DFT results

Compound  Space group  Case  Theory  Remark  Separation of the niobium–nitrogen neighbours most extended by the load at 0% applied tensile strain [Å]  Separation of the niobium–nitrogen neighbours most extended by the load at 1% applied tensile strain [Å]  Separation of the niobium–nitrogen neighbours most extended by the load at 2.5% applied tensile strain [Å]  Separation of the niobium–nitrogen neighbours most extended by the load at 5% applied tensile strain [Å]  Separation of the niobium–nitrogen neighbours most extended by the load at 7.5% applied tensile strain [Å]  Separation of the niobium–nitrogen neighbours most extended by the load at 10% applied tensile strain [Å]
NbN  #225  in tension along [211], other stresses relaxed  DFT-r2SCAN  in r2SCAN the structure is unstable, or nearly so, even before it's strained  2.206  2.210  2.219  2.237  2.257  2.275